Within hybrid DFT (HSE06), monoclinic RbNbCl₆ (C2/m) is found to have a formation energy of -1.6 eV/atom.
rhombohedral MgHg₂ZnTe₄ (R3m) (R3m site ordering, fraction of unlike pairs = 30%) was studied in mBEEF (remark: doubtful: it includes the strain energy of another functional's geometry), where its formation energy equals -0.5 eV/atom.